Compound; Symmetry; System; Functional; Remark; Defect formation energy [eV]
Mg3RhAl3Si2; P31m; neutral Si-on-Mg antisite, 54-atom cell, from the pure elements; PBEsol; -; 0.74
half-Heusler CuMgSb; No. 216; neutral missing Mg atom, 24-atom cell, μ_i = μ_i(pure element); SevenNet-0 (machine-learned potential); -; 1.09
La2CuZn4Ga3; P-4m2; neutral H interstitial, 30-atom cell, from the pure elements; r2SCAN; -; -0.47
HfSb2; No. 129; neutral Sb-on-Hf antisite defect, 24-site supercell, μ_Sb at the Sb-rich limit; optB86b-vdW; doubtful: it includes the strain energy of another functional's geometry; 1.09
Al2Zn2MgBa; No. 164; neutral missing Al atom, 24-atom cell, μ_i = μ_i(pure element); r2SCAN; doubtful; 0.74
Nb5MoSn2; P-4m2; neutral C interstitial, 32-atom cell, from the pure elements; MACE-MPA-0 (machine-learned potential); -; 1.07
TiCu6GeSe8; I-4m2; neutral Cu-on-Se antisite (next to 3 Cu and 1 Ge), 32-atom cell, from the pure elements; PBEsol; -; 2.34
GaIn3Zn4Ca2; No. 115; neutral Ga-on-In antisite defect (5-fold site), 30-atom cell, μ_i = μ_i(pure element); HSE06; doubtful: it includes the strain energy of another functional's geometry; -0.30
ZnPt6Sb; No. 225; neutral missing Zn atom, 32-atom cell, μ_i = μ_i(pure element); vdW-DF2; doubtful: it includes the strain energy of another functional's geometry; 0.45
Au4AgZn2Al; R-3m; neutral Au-on-Zn antisite, 32-atom cell, from the pure elements; r2SCAN; -; 0.40
La8SiBi5; No. 82; neutral Si interstitial, 28-atom cell, μ_i = μ_i(pure element); BEEF-vdW; doubtful: it includes the strain energy of another functional's geometry; -0.11
Rh5W3; No. 38; neutral Rh-on-W antisite defect (site 3 of 3), 32-site supercell, μ_Rh at the Rh-rich limit; mBEEF; doubtful: it includes the strain energy of another functional's geometry; -0.46
Ge2Si3C5; No. 44; neutral missing Si atom (site 1 of 3), 50-atom cell, μ_i = μ_i(pure element); PBEsol; -; 6.47
Mn6BGe2; No. 189; neutral missing Mn atom (13-fold site), 27-atom cell, μ_i = μ_i(pure element); r2SCAN; -; 1.48
ZnHf4N2; No. 11; neutral Hf-on-Zn antisite defect, 28-atom cell, μ_i = μ_i(pure element); MACE-MPA-0 (machine-learned potential); -; 2.42
Pt6MoMg; No. 123; neutral Mg-on-Pt antisite defect (next to 4 Mo and 8 Pt), 32-atom cell, μ_i = μ_i(pure element); PBEsol; -; -0.16
In5AgS4Se4; No. 111; neutral S-on-Se antisite defect, 28-atom cell, μ_i = μ_i(pure element); r2SCAN; -; -0.09
CsSrF3; P4/mbm; neutral Cs interstitial, 30-atom cell, from the pure elements; HSE06; doubtful: it includes the strain energy of another functional's geometry; 4.86
InLa2SrN; No. 123; neutral missing N atom, 30-atom cell, μ_i = μ_i(pure element); PBEsol; -; 3.11
AuFe4Ta; No. 216; neutral missing Ta atom, 24-atom cell, μ_i = μ_i(pure element); r2SCAN; -; 2.59
InPdPtY; No. 186; neutral missing Pt atom, 32-atom cell, μ_i = μ_i(pure element); r²SCAN+SOC; doubtful: it includes the strain energy of another functional's geometry; 2.07
CaRh2Al2; P4/nmm; neutral Rh vacancy (5-fold site), 30-atom cell, from the pure elements; PBEsol; -; 1.93
Sn4Si3Ge5; No. 156; neutral Sn-on-Si antisite defect (site 1 of 3), 36-atom cell, μ_i = μ_i(pure element); PBEsol; -; 0.15
Al2Zn3Te6; No. 146; neutral missing Al atom (site 2 of 2), 33-atom cell, μ_i = μ_i(pure element); PBEsol; -; 3.00